compound	space group	theory	result
Al6 La1 Mn6	Imm2, no. 44	r²SCAN	distance between nearest manganese atoms 2.55 Å; nearest-neighbour bond length d(Mn–Al) 2.61 Å; distance between nearest aluminum atoms 2.67 Å; nearest-neighbour bond length d(La–Al) 3.11 Å
As1 Ir1 O1 Y1	P4/nmm, no. 129	r²SCAN	nearest-neighbour bond length d(Y–O) 2.26 Å; nearest-neighbour bond length d(Ir–As) 2.45 Å
Ru3Pt5	P4/mmm	r²SCAN	nearest-neighbour bond length d(Ru–Pt) 2.70 Å; distance between nearest platinum atoms 2.73 Å
S1 Se1 Te2 Y4	P2/m, no. 10	r2SCAN+rVV10	nearest-neighbour bond length d(Y–S) 2.72 Å; nearest-neighbour bond length d(Y–Se) 2.83 Å; nearest-neighbour bond length d(Y–Te) 3.08 Å
Mn1 Ru3 Y2	P6<sub>3</sub>/mmc, no. 194	r²SCAN	distance between nearest ruthenium atoms 2.61 Å; nearest-neighbour bond length d(Mn–Ru) 2.67 Å; nearest-neighbour bond length d(Y–Ru) 3.11 Å
Bi1 In4 Sn5	P4/mmm, no. 123	r²SCAN	nearest-neighbour bond length d(In–Sn) 3.32 Å; distance between nearest bismuth atoms 3.42 Å
Ba1 Ce1 O8 P2	C2, no. 5	r²SCAN	nearest-neighbour bond length d(P–O) 1.51 Å; nearest-neighbour bond length d(Ce–O) 2.28 Å; nearest-neighbour bond length d(Ba–O) 2.73 Å
C<sub>12</sub>H<sub>10</sub>N<sub>6</sub>	P-1, no. 2	r2SCAN+rVV10	nearest-neighbour bond length d(H–N) 1.02 Å; nearest-neighbour bond length d(C–H) 1.08 Å; nearest-neighbour bond length d(C–N) 1.28 Å
Ag1 Mg1 O8 S2	C2/m, no. 12	r²SCAN	nearest-neighbour bond length d(S–O) 1.45 Å; nearest-neighbour bond length d(Mg–O) 2.00 Å; nearest-neighbour bond length d(Ag–O) 2.11 Å
Na3Y3TcO8	R-3m	r²SCAN	nearest-neighbour bond length d(Tc–O) 2.06 Å; nearest-neighbour bond length d(Y–O) 2.24 Å; nearest-neighbour bond length d(Na–O) 2.47 Å
Br6 Na2 Rb1 Sc1	R3, no. 146	r2SCAN+rVV10	nearest-neighbour bond length d(Sc–Br) 2.66 Å; nearest-neighbour bond length d(Na–Br) 2.86 Å; nearest-neighbour bond length d(Rb–Br) 3.26 Å
Ta2RhAu	P4mm	r²SCAN	nearest-neighbour bond length d(Ta–Rh) 2.66 Å; nearest-neighbour bond length d(Ta–Au) 2.76 Å
Ba6SbI3Br2	C2/m	r2SCAN+rVV10	nearest-neighbour bond length d(Ba–Br) 3.33 Å; nearest-neighbour bond length d(Ba–Sb) 3.34 Å; nearest-neighbour bond length d(Ba–I) 3.50 Å
C<sub>4</sub>H<sub>7</sub>CuNO<sub>5</sub>	P2<sub>1</sub>/c, no. 14	r2SCAN+rVV10	nearest-neighbour bond length d(H–O) 0.98 Å; nearest-neighbour bond length d(N–H) 1.02 Å; nearest-neighbour bond length d(H–C) 1.09 Å; nearest-neighbour bond length d(C–O) 1.24 Å; nearest-neighbour bond length d(Cu–O) 1.94 Å
Ce3 N8 Nd4 Pm1	R-3m, no. 166	r²SCAN	nearest-neighbour bond length d(Ce–N) 2.51 Å; nearest-neighbour bond length d(Pm–N) 2.55 Å; nearest-neighbour bond length d(Nd–N) 2.57 Å
B4 Fe5 Zr2	Fmmm, no. 69	r²SCAN	nearest-neighbour bond length d(Fe–B) 1.97 Å; nearest-neighbour bond length d(Zr–B) 2.60 Å
Al1 Zn6	P4/nbm, no. 125	r²SCAN	distance between nearest zinc atoms 2.40 Å; nearest-neighbour bond length d(Zn–Al) 2.84 Å
Sc2MnPd9	P4/mmm	r²SCAN	nearest-neighbour bond length d(Mn–Pd) 2.77 Å; distance between nearest palladium atoms 2.77 Å; nearest-neighbour bond length d(Sc–Pd) 2.79 Å
P3 S1 Sr6	P2<sub>1</sub>/c, no. 14	r2SCAN+rVV10	nearest-neighbour bond length d(Sr–P) 2.91 Å; nearest-neighbour bond length d(Sr–S) 2.91 Å
Cu2 Ti3	I4/mmm, no. 139	r²SCAN	distance between nearest copper atoms 2.53 Å; nearest-neighbour bond length d(Ti–Cu) 2.62 Å; distance between nearest titanium atoms 2.82 Å
Dy2 Rh1 Si3	P6<sub>3</sub>/mmc, no. 194	r²SCAN	nearest-neighbour bond length d(Rh–Si) 2.35 Å; distance between nearest silicon atoms 2.35 Å; nearest-neighbour bond length d(Dy–Rh) 3.01 Å; nearest-neighbour bond length d(Dy–Si) 3.03 Å
Hf1 Sn6 Ti6	P6/mmm, no. 191	r²SCAN	distance between nearest titanium atoms 2.83 Å; nearest-neighbour bond length d(Ti–Sn) 2.86 Å; nearest-neighbour bond length d(Hf–Sn) 2.98 Å
K3Cu3As2	R-3m	r²SCAN	nearest-neighbour bond length d(Cu–As) 2.34 Å; nearest-neighbour bond length d(K–As) 3.32 Å; distance between nearest potassium atoms 3.67 Å
Al9 Sc2 Ti1	P4/mmm, no. 123	r²SCAN	distance between nearest aluminum atoms 2.81 Å; nearest-neighbour bond length d(Ti–Al) 2.81 Å; nearest-neighbour bond length d(Sc–Al) 2.86 Å